Calculated properties

* W-Co-Al compound WCo₄Al in P3̄m1, (101̄0) slab, 12.0 Å slab: WC (remark: doubtful) work function 4.31 eV
* beta-PtO₂ in Pnnm, neutral vacant Pt site (Va_{Pt}), 24 atoms/cell: r2SCAN average outward displacement of the defect's nearest neighbors -0.027 Å, largest displacement magnitude among host-lattice atoms 0.191 Å
* Ni3In in Pm-3m, (311) surface, 6.7 Å film: HISS DOS near EF (about ±0.2 eV) 0.206 states/eV per atom, spin polarisation in the vicinity of the Fermi level 5.21 %, max. atomic spin moment ms 0.956 μB
* TiSbTe in Immm, (100) surface, 11.1 Å film: HISS DOS near EF (about ±0.2 eV) 0.337 states/eV per atom
* hafnium zirconium silver nitride (Hf₂ZrAgN) in P4/mmm: HSE06 DOS near EF (about ±0.4 eV) 0.369 states/eV per atom
* strontium silver aluminum silicide (SrAgAl₂Si) in Imm2, (100) slab, 8.4 Å slab: PBEsol work function 3.78 eV
* Ba-Ag compound Ba₂Ag in Pnma: PBEsol volume per atom 43.6 Å^3/atom
* Y-Cu-Ga compound YCu₄Ga₈ in C2/m, neutral C interstitial defect (Cᵢ), pure-element reservoirs, 26-atom supercell: BEEF-vdW (remark: doubtful: it includes the strain energy of another functional's geometry) defect formation energy 2.49 eV
* Cu3AsS4 in I-42m, Au substituting for Cu (site 1 of 2), 1 in 12: r2SCAN DOS near EF (about ±0.4 eV) 0.191 states/eV per atom
* Cs2NaScH6 in Fm-3m: WC effective mass of electrons 0.84 mₑ
* Ti-Mo-Au compound Ti₂MoAu in P4/mmm: HISS DOS near EF (about ±0.4 eV) 0.537 states/eV per atom
* Pb₂Bi₂AsPO₁₀ in P1: PBEsol volume per atom 15.6 Å^3/atom
* Ru-Co-Cu compound Ru₂Co₃Cu₅ in P6̄m2, Pt substitutional on Ru (Pt_{Ru}), 25% Pt doping: PBEsol unit cell dimension a 2.574 Å, c-axis length 20.39 Å, avg. dopant–NN distance (12 neighbors) 2.604 Å, volume change per atom 1.242 %
* HfZrAg in P4/nmm: MACE-MPA-0 (machine-learned potential) (remark: doubtful: it relaxed to a cell whose proportions differ from the given one's by over 8%) incompressibility 103 GPa
* Y-Pd-In-Al compound Y₃PdIn₂Al₃ in P31m, neutral B interstitial defect (Bᵢ), 27 atoms/cell: r2SCAN+rVV10 DOS near EF (about ±0.4 eV) 0.341 states/eV per atom
* Ta-Nb compound Ta₃Nb₈ in C2/m, (001) slab, 12.4 Å slab: r2SCAN+SOC DOS near EF (about ±0.2 eV) 1.250 states/eV per atom
* calcium ruthenium copper silicide (CaRuCuSi₂) in I4̄m2: r2SCAN volume per atom 16.3 Å^3/atom
* Mo2CrRuN4 in P-3m1: MACE-MPA-0 (machine-learned potential) (remark: doubtful: the cell is unstable against strain in DFT) VRH shear modulus G 143.7 GPa, modulus of elasticity (Hill average) 376.9 GPa, second-order elastic constant C11 514.4 GPa, second-order elastic constant C12 232.6 GPa, second-order elastic constant C13 216.4 GPa, second-order elastic constant C33 663.3 GPa
* lanthanum aluminum selenide (La₅AlSe₈) in I4̄, neutral vacant La site (Va_{La}) (site 2 of 2), 28 atoms/cell: SOGGA11 calculated largest energy gap near the Fermi level 0.735 eV, calculated energy gap between occupied and unoccupied states 0.000 eV
* barium strontium gold oxide (BaSr₂Au₃O₆) in C2/m: r2SCAN DOS near EF (about ±0.4 eV) 1.125 states/eV per atom, mixing energy relative to BaAuO₂ and SrAuO₂ in the R3̄m structure 2.221 meV/atom
* vanadium aluminum selenide (V₄AlSe₈) in F4̄3m, (001) slab, 10.1 Å slab: r2SCAN (remark: doubtful: the reference from which the result counts may be unsound) surface formation energy 0.13 J/m²
* Ca-Ag-Ga compound CaAg₂Ga in Pnma, (100) slab, 11.6 Å slab: r2SCAN work function 2.77 eV
* fcc Pd, Re substitutional (Re_{Pd}), substituted fraction x = 1/27: HSE06 DOS near EF (about ±0.4 eV) 1.080 states/eV per atom
* platinum palladium boride (Pt₆Pd₂B) in Fm3̄m, Al substitutional on Pt (Al_{Pt}), substituted fraction x = 1/24: r2SCAN substitutional energy -2.33 eV